First-principles data

Ni5AgSn2 [Amm2]; DFT-PBEsol; enthalpy of formation: -0.11 eV atom⁻¹
hexagonal Hf2N2Se [P63/mmc], (0001) biaxial strain, ε = -0.75%; hybrid DFT (HSE06); calculated bandgap energy: 1.46 eV
tetragonal YMn2Pb2 [I4/mmm]; DFT (r2SCAN) (remark: not the ground state); softest optical mode frequency at q = 0 (negative if unstable): 33.58 cm-1
tetragonal Cs2Sr2PBi [P4mm]; DFT-PBEsol (remark: without LO-TO splitting); maximum zone-center phonon frequency (no LO-TO splitting): 179 cm-1
monoclinic CuNiGe3O8 [Cm], (100) biaxial strain, ε = -1.5%; PET-OMat-S (machine-learned potential); softest optical mode frequency at q = 0 (negative if unstable): 137.5 cm-1
hexagonal HfTe2 (hafnium ditelluride) [P63mc], (0001) biaxial strain, ε = -1%; rVV10; calculated bandgap energy: 0.00 eV
trigonal Sn2NiF6 [P-3]; rVV10; net magnetic moment μ: 0.22 μB/atom
γ-titanium aluminide [P4/mmm]; DFT (r2SCAN); transverse wave speed c_T in a polycrystalline solid: 4.459 km/s; elastic Debye temperature θ_D: 583.5 K